formula	space group	case	theory	remark	equilibrium activation energy of diffusion by vacancies, from its most stable site [eV]
copper (Cu)	Fm-3m	solute Ru atoms	optB86b-vdW on r2SCAN geometries	the same calculation in r2SCAN missed its lab check on differences between solutes	2.32
niobium (Nb)	Im-3m	solute Al atoms	PBEsol on r2SCAN geometries	the same calculation in r2SCAN missed its lab check on differences between solutes	3.34
ruthenium (Ru)	P6_3/mmc	solute Si atoms	PBEsol on r2SCAN geometries	the same calculation in r2SCAN missed its lab check on differences between solutes	4.56
W	Im-3m	dissolved Ti	PBEsol on r2SCAN geometries	the same calculation in r2SCAN missed its lab check on differences between solutes	5.33